## Si(OH)3-OB(OH)2 + H3PO4 reaction in water (Si–O cleavage, borosilicate glass cluster model), extra explicit waters: 3, etchant: 1 M, mechanism: associative
B3LYP-D4/C-PCM results
remark: this method missed its lab check
free energy difference at 25 °C between the two points that fix the ωB97M-V barrier (upper minus lower): 58.2 kJ mol⁻¹

## TiN(111), with a full layer of O in the places of the next N, and H on one O in three, inhibitor layer of trimethoxy(propyl)silane (bound by Si(nPr)(OMe)3 + H* → SiC5H13O2* + CH4O), 1.62 nm² cell
rev-vdW-DF2//r²SCAN+rVV10 results
remark: r2SCAN+rVV10 missed its lab check on layers' densities and losses
ΔE_rxn per added molecule, 0 → 0.6 nm⁻²: -0.71 eV
ΔE_rxn per added molecule, 0.6 → 1.2 nm⁻²: -0.89 eV
ΔE_rxn per added molecule, 1.2 → 1.8 nm⁻²: -0.63 eV
ΔE_rxn per added molecule, 1.8 → 2.5 nm⁻²: 0.08 eV

## gas-phase reaction HfCp2Cl2 + C6H5OH → Hf(OC6H5)CpCl2 + CpH, second reactant: a molecular model of a phenolic hydroxyl; surface modeled: an oxidised carbon mask, or a resist
transition-state theory with Eckart tunneling on r²SCAN-D4//ωB97X-D3(BJ) results
remark: not checked against measurements; part of the path wasn't followed, so the barrier may be higher
log10 of the high-pressure-limit rate constant (cm³ molecule⁻¹ s⁻¹) at 100 °C: -22.7
log10 of the high-pressure-limit rate constant (cm³ molecule⁻¹ s⁻¹) at 200 °C: -21.4
log10 of the high-pressure-limit rate constant (cm³ molecule⁻¹ s⁻¹) at 300 °C: -20.5
log10 of the high-pressure-limit rate constant (cm³ molecule⁻¹ s⁻¹) at 400 °C: -19.8

## amorphous In-Ga-O with In:Ga = 2:1, O atom (bonded to 3 In and 1 Ga at 1.84 to 2.37 Å), non-defective cell, melt-quench realization 1
r2SCAN results
remark: such values missed their lab check; a learned potential made the glass
¹⁷O quadrupolar coupling constant C_Q: -3.46 MHz
EFG asymmetry parameter η: 0.76

## α-trisilicon tetranitride (P31c, #159), point defect Mg_Si, Wyckoff position 6c, 4-fold coordinated by N, mean distance 1.73 Å, elemental reservoirs
r²SCAN with HSE06 band edges results
remark: not checked against measurements
energy of defect formation with the Fermi level at the gap centre: 1.77 eV
defect charge state q (E_F at midgap): -2 e

## reaction Al(hfac)Cl* → AlCl* + hfac* on Al-terminated θ-CuAl2(001), hfac: hexafluoroacetylacetonate
harmonic transition-state theory on r²SCAN+rVV10//rev-vdW-DF2 results
remark: the same calculation in rev-vdW-DF2 missed its lab check on barriers; DFT didn't follow the whole path
log10 of the forward rate constant in s⁻¹ at 200 °C: 3.6
log10 of the forward rate constant in s⁻¹ at 300 °C: 5.2
log10 of the forward rate constant in s⁻¹ at 400 °C: 6.4

## amorphous oxide with a metal composition of In:Ga:Zn = 2:1:1, metal atom (of those within 4 Å) whose 1s level changes most at interstitial H (charge +1)
r2SCAN results
remark: such values missed their lab check; a learned potential made the glass
magnitude of the ⁷¹Ga quadrupole coupling constant C_Q, averaged over 4 sites where the metal is Ga: 20.8 MHz
⁷¹Ga QCC magnitude (C_Q), min. of 4 sites where the metal is Ga: 15.9 MHz
greatest absolute value of e²qQ/h (C_Q) for ⁷¹Ga among 4 such sites occupied by gallium: 25.4 MHz
1σ site-to-site scatter of the unsigned ⁷¹Ga quadrupole coupling C_Q (e²qQ/h) for 4 sites where the atom in question is Ga: 3.9 MHz

## diamond cubic Si (Fd-3m), Sn on Si's site next to interstitial Fe, charge +1, spin 3/2, about C2v symmetry, nucleus: Fe with 9 Si at 2.42 to 2.79 Å and 1 Sn at 2.76 Å, part of the defect and with the most spin
DD-PBE0 on HSE06 geometries results
remark: transition-metal guests' couplings missed their lab check; the orbital term is left out, and may be large
isotropic ⁵⁷Fe hyperfine coupling constant A_iso: -12.6 MHz
axial component T of the ⁵⁷Fe hyperfine tensor (A∥ = a_iso + 2T): -2.21 MHz

## F⁺ fragment ion production via e⁻ + TiHF3 → TiHF2 + F⁺ + 2e⁻ in the gas phase
B2GP-PLYP-D3(BJ)//ωB97X-D3(BJ) results
remark: not checked against measurements
thermochemical threshold E_th(0 K): 23.31 eV

## surface reaction cyclo[CH(SiCl)CHCHCHCH](ads) → cyclo[CH(Si)CHCHCHCH](ads) + Cl(ads) on NiSi(111) with mixed Ni/Si termination
rev-vdW-DF2 results
remark: not checked against measurements
Δ_rE for separately adsorbed species: -0.59 eV

## titanium-doped tetragonal-phase HfO2 (P42/nmc), doping level 6.25% of cation sites, ε_xx = ε_yy = +1% referred to the polar phase's (111) plane, this phase's own lowest-energy orientation, one SQS realization, Hf30Ti2O64
r²SCAN+rVV10 results
remark: the tetragonal cell is distorted, and is tetragonal only on average
volume per cation: 32.99 Å^3
σ_∥ (mean in-plane stress, tensile positive): -1.2 GPa

## the gas-phase reaction Mo(Me-amd)3 + NH3 → Mo(NH2)(Me-amd)2 + HMe-amd, Me-amd: N,N'-dimethylacetamidinato
PBE0-D3(BJ) results
remark: not checked against measurements; the saddle lies below the separated products; the reactants first form a complex; the barrier from the reactants' complex may be much higher
one-step enthalpic barrier at 298 K, measured from the isolated reactants: -24.2 kJ mol⁻¹
ΔS_act at 298 K, 1 bar (one step, reactants at infinite separation): -178 J/(mol K)

## low-density amorphous InGaZnO4 (5.53 g/cm³), O atom (bonded to 1 In, 1 Ga and 1 Zn; 3.66 Å from the defect) at an O vacancy (charge 0; the missing O was bonded to 1 Ga and 2 Zn; nearest metals Ga at 1.4 Å, Zn at 1.8 Å, Ga at 2.9 Å, Zn at 3.1 Å and Ga at 3.8 Å)
HSE06 on r²SCAN geometries results
remark: such values missed their lab check; a learned potential made the glass
¹⁷O quadrupolar coupling constant C_Q: 4.21 MHz

## hexagonal tungsten monocarbide (WC) (P-6m2, #187), silver diffusing by the vacancy mechanism, substitutional on the C site, paired with V_C
optB86b-vdW on r²SCAN geometries results
remark: the same calculation in r2SCAN missed its lab check; an upper bound
E_a for diffusion at constant c_v: 2.74 eV

## clean (110) surface of molybdenum, MoO2Cl2 adsorbed on a full inhibitor layer of CF3COOH (bound by CF3COOH → C2OF3* + O* + ½ H2; 3.9 per nm²), supercell area 1.54 nm², p_gas = 10 Pa
transition-state theory on rev-vdW-DF2//r²SCAN+rVV10 results
remark: not checked against measurements; with estimated vibrations
log10(equilibrium coverage) of the molecularly adsorbed species at 400 °C, as a fraction of sites and with reactions neglected: -4.1

## gas-phase protolysis Ru(CH3)Cp(CO)2 + HI → RuCpI(CO)2 + CH4
PW6B95-D3(BJ)//ωB97X-D3(BJ) results
remark: the same calculation in ωB97M-V missed its lab check on activation energies
activation enthalpy at 298 K relative to the separated reactants on the singlet surface: 65.1 kJ mol⁻¹

## polar orthorhombic (Pca21) Hf0.5Zr0.5O2 with Co on 6.25% of the cation sites and compensating vacancies on 3.12% of the O sites, stress-free, one Hf15Zr15Co2O62 SQS, most favourable unconstrained ferroelectric reversal path identified in a cell of 32 f.u.
PBEsol results
remark: not checked against measurements
energy barrier to polarisation reversal, ΔE_b: 26.1 meV per formula unit

## hexagonal ruthenium metal (Ru) (P63/mmc, #194), non-close-packed step running along [1-100] on the (0001) surface, unreconstructed, monatomic height
RPBE on rescaled PBEsol geometries results
remark: not checked against measurements; not resolved from the numerical error
step-step interaction coefficient A (energy per unit length A/w², terrace width w): 198 meV Å

## the fourth transition state in the aqueous cleavage of the Si-N bond of Si(NH2)3-NHCH3 (a cluster model of SiCN) by H3PO4, 3 further explicit waters, etchant at 1 mol/L, associative path; at this point: Si-N breaks
B3LYP-D4/C-PCM results
Si(central)–N(leaving) bond length: 2.936 angstrom
imaginary-mode frequency ν_i (magnitude): 109 1/cm

## thermal ALD of Ir on Ir(111) from Ir(acetylacetonate)(CO)2, followed by O3, doses: 10 Pa for 2 s then 100 Pa for 10 s, with 5 s purges, acac: acetylacetonate
a mean-field microkinetic model on rev-vdW-DF2 (worse than guessing on published processes) results
remark: this model missed its lab check; the model has no sink for the precursor's carbon, so any that stays limits growth; saturation is unsure, as dense layers rebuild the surface; no growth of Ir, with solid IrO2 favoured; that may be false, as this functional puts deposition too far uphill
net areal density of Ir atoms added per cycle at 100 °C: 0.00 atoms/nm²

## α-quartz SiO2(0001) with 9.7 geminal silanols per nm², after replacing 9.7 OH per nm² by Cl, reaction OH(surface) + 1/2 Cl2(g) → Cl(surface) + 1/2 O2(g) + 1/2 H2(g), 1.44 nm² slab cell
rev-vdW-DF2//r²SCAN+rVV10 results
remark: not checked against measurements; a rebuilt layer, which a real surface needn't reach
mean differential reaction energy over the range from zero to this coverage: 2.10 eV

## amorphous Al2O3 with a surface F density of 7.2 nm⁻², reaction MoOCl4 → MoOCl3* + Cl*, supercell area 1.11 nm², p_gas = 10 Pa
transition-state theory on ωB97M-V//r²SCAN+rVV10 results
remark: r2SCAN+rVV10 missed its lab check on sticking probabilities; includes a rearrangement of the surface; one patch of a glass that a learned potential made; the product can fall back, so it assumes a further step that takes 1 s; the slab has a lower form; with estimated vibrations
lg(r_net / s⁻¹) per site, competing pathways excluded, T = 150 °C: -2.3
lg(r_net / s⁻¹) per site, competing pathways excluded, T = 250 °C: -3.5
lg(r_net / s⁻¹) per site, competing pathways excluded, T = 350 °C: -5.3
lg(r_net / s⁻¹) per site, competing pathways excluded, T = 450 °C: -6.6

## perovskite SrTiO3:Ca (1 Ca_Sr per 8 f.u.), stress-free, space group P1, pseudocubic axes a ≤ b ≤ c
PBEsol on r²SCAN+rVV10 geometries results
remark: not checked against measurements
mean Born dynamical charge of strontium in the a direction: 2.52 e
average Born dynamical charge of Sr along b: 2.52 e
Born effective charge along c averaged over all Sr ions: 2.56 e
mean Born dynamical charge of calcium in the a direction: 2.48 e
average Born dynamical charge of Ca along b: 2.48 e
Born effective charge along c averaged over all Ca ions: 2.67 e

## YNb6Sn6 (P6/mmm), r2SCAN structure
HSE06 + Boltzmann transport with a constant relaxation time results
remark: the same calculation in r2SCAN missed its lab check on Hall coefficients for a constant mean free path
weak-field ordinary Hall coefficient at 295 K with the magnetic field along the a axis: 10.2 ×10⁻¹⁰ m³/C
ordinary Hall resistivity per unit field ρ_H/B at 295 K for weak B along c (negative for electron-like conduction): 18.3 ×10⁻¹⁰ m³/C
ordinary Hall coefficient R_0 in the weak-field limit at 295 K, averaged over directions (negative for electron-like carriers): 12.9 ×10⁻¹⁰ m³/C